First-principles data

According to r2SCAN+rVV10//rev-vdW-DF2, the reaction Ru(C6H6)(chd)* → Ru(cyclo[CH2CHCHCHCHCH])(C6H6)* + H* on Ru(0001) precovered with 5.0 O per nm² (1.59 nm² cell, chd: 1,3-cyclohexadiene) (remark: the same calculation in rev-vdW-DF2 missed its lab check on clean surfaces' barriers; any barrier to entering the layer is left out) has a TS energy vs. gas-phase reactant of -0.52 eV.
At the rev-vdW-DF2 level, the dissociation of adsorbed CH₃OH into adsorbed CH₃O and H on Mo(110) with 2.3 preadsorbed Cp ligands per nm² (1.75 nm² cell) (remark: this method missed its lab check on clean surfaces' barriers; the barrier may be too high, as the path starts above the reactants' lowest state; any barrier to entering the layer is left out) shows a TS energy vs. gas-phase reactant of -0.34 eV.
According to rev-vdW-DF2, the reaction Rh(acac)(cod)* → Rh(cyclo[CH2CH2CHCHCH2CHCHCH])(acac)* + H* on Rh(111) precovered with 10.2 H per nm² (1.57 nm² cell, acac: acetylacetonate, cod: 1,5-cyclooctadiene) (remark: this method missed its lab check on clean surfaces' barriers; any barrier to entering the layer is left out) has a TS energy vs. gas-phase reactant of -1.42 eV.
According to r2SCAN+rVV10//rev-vdW-DF2, SiH₃Cl* dissociation into SiH₂Cl* and H* on the Si-terminated (112) surface of tetragonal MoSi₂ with 14.5 preadsorbed F atoms per nm² (1.24 nm² cell) (remark: the same calculation in rev-vdW-DF2 missed its lab check on clean surfaces' barriers; the layer has a lower arrangement that the search missed; the surface itself rearranges; the layer rearranges into a higher form than its reference, and a lower one may exist; may include a further rebuilding of the surface) has a TS energy vs. gas-phase reactant of 0.92 eV.
At the RPBE//rev-vdW-DF2 level, the reaction Ir(MeCp)(cod)* → Ir(cyclo[C(CH2)CHCHCHCH])(cod)* + H* on Ir(111) precovered with 1.2 (MeCp) per nm² (1.61 nm² cell, cod: 1,5-cyclooctadiene) (remark: any barrier to entering the layer is left out) shows a TS energy vs. gas-phase reactant of 1.60 eV.
According to RPBE//rev-vdW-DF2, the reaction HBr* → Br* + H* on Si/Ti-terminated C54-TiSi2(131) (axes a < b < c) (remark: the saddle is mainly another motion than the bond's breaking) has a TS energy vs. gas-phase reactant of 0.24 eV.